Relaxed structures from a DFT study of Na on Zn's site at the Se core of the 30° Shockley partial in ZnSe (F-43m)

They can include metastable forms and reference structures, such as a clean host or a free molecule. Learned potentials proposed many of the starting structures, and made any amorphous part.

The defect in the dipole's cell (NaSe288Zn287, charge +1), relaxed in r2SCAN:
576
Lattice="21.4935 -19.6491 0.9503 20.2659 19.6491 -1.1305 0 0 16.0278" pbc="T T T"
Zn 13.33 10.18 -0.461
Zn 27.225 10.243 -0.495
Se 22.651 6.131 -0.354
Zn 17.976 6.912 -0.366
Zn 24.941 6.97 -0.406
Se 17.98 9.375 -0.387
Se 24.925 9.411 -0.415
Zn 20.292 10.2 -0.373
Se 13.359 12.656 -0.445
Se 27.218 12.676 -0.44
Zn 15.69 13.454 -0.364
Zn 22.625 13.494 -0.364
Zn 22.708 3.685 -0.279
Se 20.314 12.657 -0.343
Se 22.668 15.947 -0.287
Zn 18.079 16.752 -0.258
Se 25.252 -0.418 -0.079
Zn 20.636 0.404 -0.092
Zn 27.493 0.469 -0.097
Zn 18.476 -2.874 0.097
Zn 25.43 -2.875 0.112
Se 16.202 -3.729 0.199
Se 30.209 -3.617 0.224
Zn 16.247 -6.156 0.272
Zn 30.188 -6.12 0.308
Se 13.953 -7.024 0.416
Se 11.624 -10.211 0.497
Zn 9.27 -6.199 0.598
Zn 32.561 -2.916 0.574
Se 9.236 -3.768 0.708
Se 37.238 -3.728 0.667
Zn 11.561 -3.071 0.687
Zn 4.713 -2.853 0.801
Se 39.696 -0.435 0.813
Se 4.805 -0.396 0.914
Se 32.774 -0.42 0.866
Zn 37.416 0.407 0.867
Zn 2.523 0.434 0.965
Zn 9.223 0.422 1.035
Se 37.576 2.854 1.073
Se 9.741 2.83 1.233
Zn 5.064 3.712 1.154
Zn 33.078 3.787 1.215
Se 33.06 6.201 1.293
Zn 7.483 6.952 1.308
Zn 30.745 0.668 1.405
Zn 12.166 3.568 1.439
Se 11.344 -0.692 1.524
Se 30.749 3.033 1.458
Se 12.134 6.066 1.487
Zn 28.399 7.019 1.475
Se 14.486 9.352 1.55
Se 28.395 9.443 1.496
Se 19.162 6.103 1.643
Se 26.119 6.158 1.594
Zn 14.468 6.871 1.564
Zn 21.464 6.931 1.646
Se 21.453 9.385 1.629
Zn 16.806 10.17 1.612
Zn 23.757 10.219 1.596
Se 16.838 12.638 1.64
Se 23.765 12.667 1.633
Zn 26.071 13.498 1.577
Se 16.91 2.806 1.654
Se 23.89 2.859 1.733
Zn 19.203 3.642 1.707
Zn 26.15 3.723 1.661
Zn 19.157 13.465 1.665
Se 19.209 15.925 1.741
Zn 21.528 16.773 1.727
Se 14.919 -0.54 1.919
Se 21.805 -0.423 1.929
Se 28.709 -0.404 1.933
Zn 17.137 0.345 1.897
Zn 24.074 0.417 1.911
Se 24.22 -16.764 2.101
Zn 19.63 -15.951 2.141
Se 19.651 -3.695 2.114
Se 26.642 -3.665 2.137
Zn 21.943 -2.872 2.084
Se 19.696 -13.503 2.223
Se 26.637 -13.481 2.188
Zn 22.014 -12.67 2.184
Se 22.038 -10.216 2.215
Zn 24.356 -9.399 2.21
Se 24.355 -6.938 2.185
Zn 19.703 -6.14 2.199
Zn 26.671 -6.137 2.219
Zn 15.1 -2.902 2.247
Zn 28.963 -2.89 2.183
Zn 15.124 -12.67 2.32
Se 29.006 -10.223 2.272
Zn 17.422 -9.415 2.279
Se 17.404 -6.977 2.275
Se 31.355 -6.944 2.331
Se 15.112 -10.243 2.377
Zn 31.335 -9.431 2.369
Zn 10.451 -9.425 2.521
Zn 12.794 -6.32 2.452
Zn 33.694 -6.184 2.504
Se 12.852 -3.913 2.523
Se 10.442 -6.998 2.584
Se 33.741 -3.702 2.58
Zn 8.122 -2.89 2.729
Zn 36.094 -2.911 2.675
Se 5.814 -3.708 2.796
Zn 40.845 0.411 2.832
Se 36.241 -0.443 2.859
Zn 33.997 0.456 2.893
Se 1.371 -0.416 2.964
Se 8.042 -0.439 2.96
Zn 5.821 0.474 2.981
Zn 36.473 3.704 3.093
Se 6.202 2.9 3.168
Se 34.147 2.882 3.198
Zn 8.588 3.652 3.233
Se 8.633 6.12 3.322
Zn 31.903 7.008 3.318
Se 10.996 9.38 3.437
Se 13.399 2.755 3.522
Zn 29.548 3.822 3.479
Se 29.581 6.23 3.465
Zn 10.979 6.896 3.469
Zn 13.327 10.171 3.545
Zn 27.228 10.247 3.512
Zn 15.714 3.61 3.631
Se 15.661 6.078 3.586
Zn 17.976 6.9 3.638
Zn 24.94 6.969 3.601
Se 17.974 9.364 3.619
Se 24.927 9.411 3.592
Zn 20.286 10.192 3.634
Se 13.356 12.648 3.562
Se 27.229 12.683 3.563
Zn 15.687 13.45 3.644
Zn 22.617 13.486 3.646
Se 20.418 2.847 3.729
Se 27.327 2.892 3.671
Zn 22.703 3.681 3.724
Se 22.649 6.128 3.652
Se 20.306 12.649 3.665
Se 22.652 15.938 3.723
Zn 18.076 16.75 3.755
Se 11.552 -0.653 3.93
Se 18.349 -0.436 3.928
Se 25.252 -0.419 3.934
Zn 13.878 0.339 3.878
Zn 20.618 0.403 3.912
Zn 27.493 0.468 3.913
Se 20.752 -16.785 4.138
Zn 23.074 -15.939 4.109
Se 23.129 -3.682 4.102
Zn 18.494 -2.874 4.12
Zn 25.432 -2.876 4.121
Se 23.158 -13.486 4.183
Zn 18.56 -12.677 4.238
Zn 25.483 -12.666 4.192
Se 25.52 -10.204 4.217
Zn 20.881 -9.404 4.224
Se 20.868 -6.954 4.206
Se 27.862 -6.926 4.235
Zn 23.176 -6.138 4.184
Se 16.225 -3.75 4.245
Se 30.209 -3.619 4.23
Se 16.243 -13.506 4.317
Se 18.569 -10.232 4.28
Zn 27.847 -9.402 4.266
Zn 16.249 -6.183 4.294
Zn 30.187 -6.121 4.314
Zn 13.959 -9.466 4.408
Se 11.623 -10.218 4.509
Se 13.957 -7.046 4.456
Zn 11.619 -3.099 4.462
Zn 9.282 -6.177 4.604
Zn 32.561 -2.917 4.581
Se 9.275 -3.739 4.691
Se 37.235 -3.731 4.676
Zn 4.695 -2.863 4.816
Se 39.695 -0.437 4.833
Se 32.777 -0.421 4.874
Zn 9.361 0.384 4.875
Zn 37.415 0.404 4.88
Se 4.735 -0.409 4.965
Zn 2.473 0.44 5.001
Se 37.574 2.851 5.085
Se 9.797 2.79 5.226
Zn 5.055 3.717 5.175
Zn 33.08 3.791 5.225
Se 33.061 6.205 5.305
Zn 7.478 6.949 5.317
Zn 30.75 0.672 5.414
Se 30.751 3.036 5.467
Zn 12.195 3.538 5.489
Se 12.149 6.035 5.479
Zn 28.401 7.028 5.481
Se 28.402 9.454 5.503
Se 26.121 6.162 5.601
Zn 14.474 6.869 5.578
Se 14.486 9.347 5.556
Se 21.459 9.39 5.635
Zn 16.807 10.168 5.62
Zn 23.764 10.226 5.602
Se 16.838 12.636 5.647
Se 23.777 12.674 5.637
Zn 26.085 13.512 5.58
Se 16.929 2.83 5.676
Se 23.887 2.86 5.739
Zn 19.23 3.655 5.72
Zn 26.148 3.726 5.668
Se 19.168 6.111 5.651
Zn 21.471 6.938 5.653
Zn 19.158 13.464 5.674
Zn 21.533 16.771 5.744
Se 19.212 15.923 5.752
Se 21.789 -0.422 5.934
Se 28.715 -0.402 5.939
Zn 17.163 0.383 5.901
Zn 24.063 0.418 5.917
Se 14.887 -0.454 5.971
Se 24.21 -16.76 6.11
Se 19.652 -3.693 6.136
Se 26.645 -3.665 6.144
Zn 21.944 -2.87 6.097
Zn 19.628 -15.954 6.152
Se 19.696 -13.506 6.231
Se 26.63 -13.477 6.199
Zn 22.014 -12.672 6.195
Se 22.04 -10.219 6.223
Zn 24.357 -9.4 6.219
Se 24.358 -6.94 6.192
Zn 19.703 -6.14 6.212
Zn 26.673 -6.136 6.225
Zn 15.026 -2.895 6.203
Zn 28.966 -2.888 6.189
Zn 15.123 -12.662 6.34
Se 29.004 -10.226 6.277
Zn 17.422 -9.411 6.297
Se 17.402 -6.973 6.302
Se 31.354 -6.946 6.336
Se 15.111 -10.233 6.413
Zn 31.333 -9.434 6.375
Zn 12.781 -6.204 6.446
Zn 10.456 -9.4 6.526
Zn 33.693 -6.187 6.511
Se 12.764 -3.782 6.468
Se 10.451 -6.971 6.588
Se 33.74 -3.704 6.587
Zn 8.161 -2.855 6.725
Zn 36.093 -2.913 6.684
Se 5.849 -3.694 6.788
Se 8.197 -0.412 6.862
Se 36.24 -0.445 6.87
Zn 5.945 0.443 6.933
Zn 40.846 0.411 6.857
Zn 33.997 0.458 6.901
Se 1.37 -0.42 7.007
Zn 36.473 3.706 7.103
Se 6.231 2.888 7.159
Se 34.147 2.884 7.207
Zn 8.614 3.63 7.227
Se 8.643 6.108 7.314
Zn 31.906 7.03 7.325
Se 11 9.373 7.437
Zn 29.55 3.834 7.485
Se 29.585 6.242 7.472
Zn 10.987 6.885 7.463
Zn 27.234 10.261 7.519
Se 13.416 2.807 7.553
Se 15.673 6.096 7.598
Zn 17.988 6.913 7.649
Zn 24.943 6.976 7.608
Se 17.983 9.374 7.627
Se 24.934 9.418 7.599
Zn 13.328 10.171 7.552
Zn 20.296 10.202 7.641
Se 13.358 12.648 7.568
Se 27.24 12.697 7.568
Se 11.485 -0.562 7.748
Se 20.422 2.85 7.743
Se 27.331 2.898 7.676
Zn 15.73 3.632 7.661
Zn 22.708 3.684 7.734
Se 22.653 6.132 7.659
Se 20.32 12.659 7.671
Zn 15.688 13.45 7.651
Zn 22.634 13.496 7.652
Se 22.687 15.949 7.728
Zn 18.079 16.748 7.764
Se 18.313 -0.425 7.939
Se 25.26 -0.418 7.93
Zn 13.664 0.369 7.947
Zn 20.596 0.403 7.916
Zn 27.499 0.474 7.915
Se 20.754 -16.786 8.148
Zn 23.077 -15.941 8.123
Se 23.135 -3.684 8.108
Zn 18.46 -2.869 8.123
Zn 25.436 -2.874 8.128
Se 23.158 -13.488 8.195
Zn 18.564 -12.681 8.247
Zn 25.482 -12.664 8.205
Se 25.52 -10.203 8.226
Zn 20.886 -9.407 8.232
Se 20.875 -6.957 8.212
Se 27.863 -6.923 8.241
Zn 23.181 -6.14 8.191
Se 16.166 -3.693 8.233
Se 30.209 -3.615 8.236
Se 16.245 -13.504 8.329
Se 18.576 -10.238 8.288
Zn 27.845 -9.398 8.269
Zn 16.224 -6.134 8.297
Zn 30.187 -6.117 8.318
Zn 13.944 -9.388 8.419
Se 11.624 -10.193 8.517
Se 13.918 -6.954 8.469
Zn 11.583 -2.841 8.465
Zn 9.29 -6.145 8.608
Zn 32.561 -2.915 8.587
Se 9.291 -3.715 8.692
Se 37.237 -3.731 8.684
Zn 4.739 -2.853 8.816
Se 39.694 -0.439 8.85
Se 32.772 -0.419 8.88
Zn 9.579 0.396 8.852
Zn 37.415 0.403 8.89
Se 4.849 -0.398 8.956
Zn 2.561 0.43 9.005
Se 37.579 2.85 9.092
Se 9.804 2.838 9.243
Zn 5.08 3.704 9.168
Zn 33.079 3.798 9.23
Se 33.061 6.214 9.309
Zn 7.483 6.955 9.305
Zn 30.747 0.677 9.42
Se 30.751 3.042 9.472
Zn 12.183 3.579 9.51
Se 12.155 6.071 9.487
Zn 28.406 7.042 9.488
Se 28.408 9.469 9.511
Se 26.127 6.17 9.607
Zn 14.482 6.884 9.593
Se 14.493 9.361 9.564
Se 21.467 9.398 9.642
Zn 16.814 10.177 9.628
Zn 23.772 10.236 9.609
Se 23.792 12.686 9.645
Zn 26.103 13.529 9.587
Se 16.93 2.84 9.695
Se 23.895 2.865 9.746
Zn 19.233 3.658 9.737
Zn 26.155 3.734 9.674
Se 19.173 6.116 9.661
Zn 21.476 6.944 9.661
Se 16.846 12.644 9.654
Zn 19.168 13.47 9.679
Zn 21.552 16.774 9.744
Se 19.228 15.929 9.756
Se 21.812 -0.423 9.913
Se 28.713 -0.399 9.946
Zn 17.114 0.39 9.929
Zn 24.08 0.422 9.912
Se 14.824 -0.427 9.963
Se 24.234 -16.765 10.112
Se 19.644 -3.695 10.123
Zn 21.937 -2.872 10.094
Zn 19.632 -15.955 10.163
Se 19.7 -13.507 10.241
Se 26.64 -13.485 10.201
Zn 22.017 -12.672 10.206
Se 22.044 -10.219 10.233
Zn 24.36 -9.399 10.229
Se 24.36 -6.939 10.202
Zn 19.7 -6.14 10.21
Zn 26.675 -6.136 10.234
Se 26.647 -3.663 10.152
Zn 14.987 -2.859 10.236
Zn 28.967 -2.886 10.198
Zn 15.118 -12.639 10.34
Se 29.006 -10.22 10.276
Zn 17.421 -9.407 10.292
Se 17.399 -6.97 10.281
Se 31.354 -6.938 10.338
Se 15.102 -10.207 10.405
Zn 31.333 -9.423 10.368
Zn 10.46 -9.374 10.534
Zn 33.694 -6.182 10.515
Zn 12.745 -6.079 10.472
Se 12.682 -3.639 10.506
Se 10.447 -6.942 10.6
Se 33.74 -3.701 10.593
Zn 36.093 -2.911 10.689
Zn 8.209 -2.846 10.73
Se 5.883 -3.674 10.801
Se 8.375 -0.394 10.856
Se 36.235 -0.443 10.876
Zn 6.08 0.435 10.936
Zn 40.874 0.41 10.856
Zn 33.993 0.46 10.906
Se 1.406 -0.416 10.996
Zn 36.472 3.707 11.104
Se 6.249 2.89 11.163
Se 34.147 2.886 11.21
Zn 8.607 3.682 11.224
Se 8.641 6.15 11.313
Zn 31.907 7.034 11.33
Se 10.999 9.412 11.437
Zn 29.55 3.836 11.491
Se 29.586 6.245 11.477
Zn 10.98 6.936 11.454
Zn 27.238 10.27 11.528
Se 13.385 2.8 11.558
Se 15.67 6.092 11.609
Zn 24.949 6.983 11.615
Se 17.984 9.376 11.633
Se 24.939 9.425 11.606
Zn 13.333 10.186 11.558
Zn 20.297 10.204 11.647
Se 13.361 12.661 11.574
Se 27.245 12.706 11.581
Se 27.331 2.899 11.683
Zn 15.705 3.618 11.678
Zn 22.716 3.693 11.741
Se 22.659 6.14 11.666
Zn 17.983 6.912 11.657
Se 20.324 12.662 11.677
Zn 15.693 13.457 11.656
Zn 22.638 13.5 11.656
Se 22.696 15.954 11.734
Se 20.435 2.857 11.752
Zn 18.083 16.752 11.765
Se 18.39 -0.429 11.887
Se 25.254 -0.415 11.939
Zn 20.649 0.41 11.896
Zn 27.494 0.474 11.923
Zn 13.689 0.352 11.999
Zn 23.093 -15.946 12.124
Se 23.129 -3.68 12.111
Zn 18.451 -2.87 12.114
Zn 25.432 -2.872 12.133
Se 20.768 -16.786 12.153
Se 23.167 -13.491 12.201
Zn 25.493 -12.67 12.208
Se 25.526 -10.207 12.233
Zn 20.884 -9.403 12.236
Se 20.871 -6.953 12.213
Se 27.865 -6.925 12.248
Zn 23.177 -6.135 12.197
Se 16.174 -3.731 12.207
Se 30.209 -3.617 12.244
Se 16.245 -13.502 12.321
Zn 18.563 -12.675 12.25
Se 18.574 -10.232 12.287
Zn 27.851 -9.402 12.276
Zn 16.23 -6.155 12.285
Zn 30.189 -6.12 12.327
Zn 13.936 -9.365 12.413
Se 11.624 -10.189 12.52
Se 13.906 -6.928 12.458
Zn 9.294 -6.133 12.626
Zn 32.561 -2.915 12.595
Zn 11.598 -2.824 12.604
Se 9.304 -3.7 12.723
Se 37.241 -3.726 12.688
Zn 4.749 -2.846 12.82
Se 39.698 -0.436 12.841
Se 4.896 -0.391 12.938
Se 32.771 -0.419 12.886
Zn 37.417 0.406 12.89
Zn 9.517 0.457 12.896
Zn 2.595 0.427 12.995
Se 11.684 -0.484 13.067
Se 37.579 2.853 13.094
Se 9.768 2.895 13.24
Zn 5.087 3.7 13.172
Zn 33.078 3.794 13.235
Se 33.061 6.209 13.312
Zn 7.49 6.958 13.321
Zn 30.744 0.673 13.424
Se 30.75 3.038 13.477
Zn 12.162 3.653 13.502
Se 12.139 6.132 13.47
Zn 28.405 7.035 13.495
Se 28.407 9.462 13.517
Se 26.125 6.167 13.614
Zn 14.48 6.895 13.598
Se 14.494 9.372 13.57
Se 21.465 9.4 13.649
Zn 16.815 10.181 13.633
Zn 23.769 10.236 13.615
Zn 26.093 13.526 13.596
Se 16.943 2.837 13.697
Zn 19.229 3.669 13.739
Zn 26.153 3.731 13.681
Se 19.176 6.124 13.667
Zn 21.477 6.947 13.667
Se 16.846 12.647 13.66
Se 23.784 12.685 13.653
Zn 19.167 13.471 13.684
Zn 21.545 16.775 13.743
Se 23.894 2.864 13.754
Se 19.223 15.93 13.76
Se 15.082 -0.479 13.851
Se 21.8 -0.417 13.935
Zn 17.265 0.385 13.898
Zn 24.071 0.42 13.926
Se 28.71 -0.402 13.952
Se 24.242 -16.767 14.119
Se 19.643 -3.69 14.121
Zn 21.935 -2.866 14.098
Zn 19.635 -15.953 14.163
Se 19.7 -13.505 14.243
Se 26.647 -13.488 14.209
Zn 22.018 -12.671 14.207
Se 22.042 -10.218 14.237
Zn 24.359 -9.399 14.232
Se 24.358 -6.938 14.206
Zn 19.697 -6.135 14.213
Zn 26.674 -6.137 14.24
Se 26.644 -3.665 14.157
Zn 28.965 -2.889 14.204
Zn 15.047 -2.844 14.227
Zn 15.121 -12.654 14.334
Se 29.008 -10.218 14.29
Zn 17.423 -9.407 14.296
Se 17.398 -6.971 14.284
Se 15.108 -10.224 14.382
Zn 31.337 -9.426 14.387
Se 31.356 -6.939 14.35
Zn 10.461 -9.386 14.542
Zn 33.695 -6.181 14.524
Zn 12.773 -6.121 14.509
Se 10.457 -6.956 14.608
Se 12.741 -3.691 14.611
Se 33.741 -3.699 14.6
Zn 36.095 -2.909 14.695
Zn 8.187 -2.845 14.742
Se 5.866 -3.676 14.817
Zn 40.866 0.412 14.849
Se 8.322 -0.392 14.926
Se 36.238 -0.442 14.879
Zn 33.994 0.458 14.911
Se 1.396 -0.415 14.973
Zn 6.029 0.434 14.978
Zn 36.472 3.706 15.109
Se 6.229 2.888 15.184
Se 34.146 2.884 15.216
Zn 8.589 3.675 15.242
Se 8.641 6.142 15.337
Zn 31.904 7.014 15.336
Se 13.335 2.891 15.496
Zn 29.549 3.826 15.498
Se 29.582 6.234 15.484
Zn 10.989 6.907 15.483
Se 11 9.393 15.456
Se 15.67 6.091 15.608
Na 13.215 0.147 15.683
Se 27.329 2.893 15.69
Zn 15.656 3.604 15.65
Se 20.427 2.85 15.756
Se 18.376 -0.433 15.953
Zn 23.088 -15.943 16.125
Se 23.126 -3.68 16.116
Se 20.763 -16.784 16.158
Se 23.164 -13.489 16.204
Zn 25.49 -12.668 16.209
Se 25.523 -10.206 16.238
Zn 20.881 -9.402 16.241
Se 20.867 -6.952 16.219
Zn 23.174 -6.136 16.202
Se 16.243 -13.504 16.325
Zn 18.561 -12.677 16.255
Se 18.571 -10.233 16.293
Zn 27.85 -9.401 16.287
Se 27.863 -6.925 16.257
Zn 13.955 -9.447 16.406
